Calculated properties

the ZrSiC<sub>2</sub>(11-20) surface (P6<sub>3</sub>mc, hexagonal) (d<sub>slab</sub> = 6.6 Å) was studied in GGA-PBE (remark: doubtful: it includes the strain energy of another functional's geometry), where its specific surface energy equals 1.2 J m⁻².
A neutral vacant In site (site 1 of 3) in GaIn<sub>3</sub>O<sub>6</sub> (R3, rhombohedral) (cell size N<sub>atoms</sub> = 40) was studied in GGA-PBEsol, where its avg. 1NN radial relaxation around the defect (+ outward, − inward) equals 0.150 Å and its max. displacement of host atoms equals 0.194 Å.
Within GGA-PBE, the CoPd(10-10) surface (R-3m, rhombohedral) (d<sub>slab</sub> = 5.4 Å) is found to have an electronic DOS in a window of about ±0.2 eV centered on the Fermi energy of 1.207 states/eV per atom, a spin polarisation in the vicinity of the Fermi level of -74.66 % and a maximum local spin moment of 2.003 Bohr magnetons.
Within MACE-MPA-0 (machine-learned potential), Y2ScAlN4 (R3m) is found to have an enthalpy of formation of -1.5 eV per atom.
BaSrInTaO<sub>6</sub> (I4/mmm, tetragonal) was studied in GGA-PBE, where its crystallographic density D<sub>x</sub> equals 7.037 g cm⁻³, its ⟨d<sub>NN</sub>⟩ equals 2.185 Å, its unit-cell parameter a equals 5.858 Å, its c equals 16.96 Å, its mean interatomic distance between barium and its 12 nearest neighbouring atoms equals 2.958 Å and its mean interatomic distance between strontium and its 12 nearest neighbouring atoms equals 2.969 Å.
Within rigid-ion Morse (force field), SnSiO<sub>4</sub> (Pnc2, orthorhombic) is found to have an isotropic shear modulus μ (Hill approximation) of 106.7 GPa, a VRH Young's modulus of 266.2 GPa, a maximum zone-centre phonon frequency ω<sub>max</sub> of the modelled cell of 956.5 cm⁻¹, a Poisson's ratio (Hill) of 0.247, a longitudinal wave velocity of the polycrystalline aggregate of 7.572 km s⁻¹ and a shear sound speed (polycrystalline) of 4.388 km s⁻¹.
the HfZrN<sub>2</sub>(010) surface (C2/m, monoclinic) (d<sub>slab</sub> = 6.4 Å) was studied in r²SCAN, where its work function equals 3.9 eV.
Within HSE06@PBE, the (11-20) surface of In3P2As (P3m1) (4.2 Å film) is found to have a computed band gap of 2.3 eV.